Q: What does SevenNet-0 (machine-learned potential) give for SnGeSiTe₆ in Cc (remark: doubtful: it relaxed to a cell whose proportions differ from the given one's by over 8%)?
A: The minimum optical phonon frequency ω_min at the Γ point (imaginary modes negative) is 14.46 1/cm.

Q: What does DFT (PBEsol) give for a sheet of PbMnCl2I2 (+4.8% biaxial strain in its plane) (remark: doubtful)?
A: The conduction-band effective mass is 2.28 m_0.